First-principles data

formula, space group, measured, functional, result
Pd1 Rh1 Zn1 Zr1, No. 216, -, r2SCAN meta-GGA, "abs. cross section per particle volume (small sphere in water, 400–700 nm) 14 μm²/μm³; abs. cross section per particle volume (small sphere in water, 700–1350 nm) 7.9 μm²/μm³"
C13H10ClN3O3, No. 2, -, r2SCAN+SOC, spin splitting of the valence band 0.00 meV; linear spin-splitting coefficient for holes 0.00 eV Å; spin splitting of the conduction band 0.00 meV; CB spin-splitting coefficient α 0.00 eV Å
Rh2 Sr2 Zn15, No. 166, -, r2SCAN meta-GGA, "ε″ (interband, 0.5 eV) 126; ε″ (interband, 0.75 eV) 86; ε″ (interband, 1 eV) 57; ε″ (interband, 1.25 eV) 40; ε″ (interband, 1.5 eV) 26; ε″ (interband, 2 eV) 19"
Br2 Pd1, No. 15, "Br2 Pd1 (P21/c): cohesive energy = 2.47 eV per atom (heats of formation), density = 5.17 g/cm³ (289 K)", r2SCAN+rVV10, distance to the convex hull 21 meV per atom; cohesive energy (E_coh) 2.85 eV per atom; ρ_calc 5.50 g/cm^3
Cr2 K2 S6 Ti1, No. 12, -, r2SCAN meta-GGA, distance to the convex hull 0.0 meV per atom; cohesive energy (E_coh) 4.20 eV per atom; ρ_calc 2.93 g/cm^3
C1 Cr1 Y2 Zn1, No. 123, -, r2SCAN meta-GGA, R(450 nm) 48 %; R(550 nm) 47 %; R(633 nm) 45 %; R(650 nm) 45 %
Nb4 Ta3 Zr1, No. 123, -, r2SCAN meta-GGA, plasma frequency 7.20 eV; root-mean-square Fermi velocity 4.92 ×10⁵ m/s; electrical resistivity times electron MFP 4.99 ×10⁻¹⁶ Ω m²; smallest intraband plasma frequency 7.05 eV; max. plasma freq. 7.28 eV; product of bulk resistivity and mean free path (ρ0λ) along the optimal axis 4.92 ×10⁻¹⁶ Ω m²
Co5 Fe3, No. 166, -, r2SCAN meta-GGA, mean atomic volume 11 Å³/atom